Computed values

With HSE06 hybrid DFT, we obtain for the (10-11) facet of Al4Cu (No. 166) (12.1 Å thick film) a near-Fermi-level density of states (DOS, window half-width ≈ 0.2 eV) of 0.302 states/eV per atom.
With MS0, we obtain for the (100) facet of PtRuTa2 (No. 139) (4.0 Å thick film) a near-Fermi-level density of states (DOS, window half-width ≈ 0.2 eV) of 1.104 states/eV per atom.
With vdW-DF-cx, we obtain for In2ZnPdPt2Hf3 (No. 38) a near-Fermi-level density of states (DOS, window half-width ≈ 0.2 eV) of 0.315 states/eV per atom.
With r2SCAN meta-GGA, we obtain for the (110) facet of CrMoTa4 (No. 123) (4.5 Å thick film) (remark: doubtful) a near-Fermi-level density of states (DOS, window half-width ≈ 0.2 eV) of 1.096 states/eV per atom.
Calculations on the (110) surface of ScPd6Ga2 (C2/m) (7.7 Å film) with TM yield a near-Fermi-level density of states (DOS, window half-width ≈ 0.2 eV) of 0.529 states/eV per atom.
Calculations on a (100) film of CaPdBi (about 11 Å thick (on the ordered crystal's own axes), with Sb for the outermost Bi) with DFT (PBEsol) yield a near-Fermi-level density of states (DOS, window half-width ≈ 0.2 eV) of 0.417 states/eV per atom.
With SG4, we obtain for the (10-10) facet of Zn6Pt3Sr2 (No. 189) (20.0 Å thick film) a near-Fermi-level density of states (DOS, window half-width ≈ 0.2 eV) of 0.379 states/eV per atom.
Calculations on the (100) surface of SrAgAl2Si (Imm2) (6.3 Å film) with HISS+SOC (remark: doubtful) yield a near-Fermi-level density of states (DOS, window half-width ≈ 0.2 eV) of 0.429 states/eV per atom.
With HSE06 hybrid DFT, we obtain for the (010) facet of Pd2Ca2Ge (No. 15) (11.2 Å thick film) a near-Fermi-level density of states (DOS, window half-width ≈ 0.2 eV) of 0.397 states/eV per atom.
With TASK, we obtain for the (100) surface of Mg5Au3 (I4/mcm) (10.6 Å film) a near-Fermi-level density of states (DOS, window half-width ≈ 0.2 eV) of 0.349 states/eV per atom.
With DFT (PBEsol), we obtain for a film, in (11-20) orientation, of ZnHf2N (thickness: approx. 10 Å, indexing: ordered cell) a near-Fermi-level density of states (DOS, window half-width ≈ 0.2 eV) of 0.497 states/eV per atom.
With DFT (PBEsol), we obtain for the (001) surface of B20 MnSi (P213) (8.9 Å film) a near-Fermi-level density of states (DOS, window half-width ≈ 0.2 eV) of 0.570 states/eV per atom, a spin polarization ratio near the Fermi energy of -38.84 % and a maximum site-projected spin moment of 2.708 μ_B.